| formula | method | remark | thermochemical threshold at 0 K [eV] |
|---|---|---|---|
| the gas-phase dissociative electron attachment e⁻ + Mn(O2CH) → Mn + O2CH⁻ | B2GP-PLYP-D3(BJ)//ωB97X-D3(BJ) | not checked against measurements | 0.26 |
| the gas-phase dissociative ionization e⁻ + CHF2Br → CHF2⁺ + Br + 2 e⁻ | r2SCAN-D4//ωB97X-D3(BJ) | - | 11.71 |